Computed values

When MnFe2Pt2Pd7 intermetallic (space group Pmm2, No. 25) (fixed MnFe2Pt2Ni7 cell) is calculated with GGA-PBE, the net spin moment is 1.02 μB per atom.
We ran WC on Fe2PtNi intermetallic (space group Pmmm, No. 47) (under biaxial strain of +0.8% in the (010) plane) and found that its net spin moment is 1.60 μB per atom.
We ran RPBE on vacancy-ordered double perovskite Cs2PbCl6 (space group Fm-3m, No. 225) and found that its m_e* is 0.69 m₀.
When barium lead zirconium oxide (BaPbZr2O6) (space group Pmm2, No. 25) is calculated with MACE-MPA-0+D3(BJ) (machine-learned potential), the V/N is 15.1 Å³ per atom.
When Sb3Ga4As7 (space group R3m, No. 160) is calculated with GGA-PBE (remark: doubtful: the cells may differ in a second way, such as a distortion that only some of them made, so their differences needn't come from the stated change), the mass per unit volume is 5.472 g/cm3, the mean NN distance is 2.562 Å, the a-axis lattice constant is 4.096 Å, the lattice parameter c is 73.23 Å and the ⟨d⟩ from the Sb site to its 4 NNs is 2.875 Å.
When TiSi3C4 (space group P3m1, No. 156) is calculated with PET-OMat-S (machine-learned potential), the formation enthalpy is -0.16 eV/atom.
When Al2SeS (space group R3m) is calculated with PET-OMAD-S+D3(BJ) (machine-learned potential) (remark: without LO-TO splitting), the maximum zone-center phonon frequency (no LO-TO splitting) is 480 cm⁻¹.
When cesium yttrium silver chloride (Cs2YAgCl6) (space group Fm-3m, No. 225) (under biaxial strain of +1% in the (001) plane) is calculated with GGA-PBEsol, the hole effective mass m_h* harmonically averaged over directions is 0.826 m₀, the E_strain is 0.627 meV per atom and the average in-plane stress (tensile positive) is 0.395 GPa.
When Ba2LaSbO6 (space group C2/m, No. 12) is calculated with MACE-MPA-0+D3(BJ) (machine-learned potential), the formation enthalpy is -2.88 eV/atom.
We ran GGA-PBE on Ca2Bi intermetallic (space group I4/mmm, No. 139) and found that its formation enthalpy is -0.77 eV/atom.
When β-Ge3N4 (uniaxial strain ∥ [0001]: +2%) is calculated with HSE06@PBE, the theoretical E_g is 3.12 eV.
When AuCu5Sn6 intermetallic (space group P-3m1, No. 164) (under biaxial strain of +1.5% in the (10-10) plane) is calculated with revPBE, the near-Fermi-level density of states (DOS, window half-width ≈ 0.4 eV) is 0.322 states/eV per atom.